Crystal	System	Functional	Remark	Result
diamond (C)	Al–O complex (AlC–OC), charge 0, spin 1/2, about Cs symmetry, nucleus: C with 4 C at 1.53 to 1.54 Å, 3.7 Å from the atom with the most spin, mean of 2 alike	r2SCAN on HSE06 geometries	in a test radical the isotropic part was over 25% off the all-electron value	isotropic HFCC for ¹³C 12.7 MHz; dipolar ¹³C hyperfine coupling constant T (A∥ = a_iso + 2T) 1.58 MHz
4H-SiC	Au dopant on a Si site (AuSi), 4H polytype, charge -1, spin 1, on the hexagonal site of Si, about Cs symmetry, nucleus: C with 4 Si at 1.87 to 1.89 Å, 4.78 Å from the atom with the most spin, mean of 4 alike	DD-PBE0 on HSE06 geometries	the ground state is unsure	isotropic HFCC for ¹³C 7.19 MHz; dipolar ¹³C hyperfine coupling constant T (A∥ = a_iso + 2T) 2.27 MHz; Voronoi spin population of the atom 0.040 electrons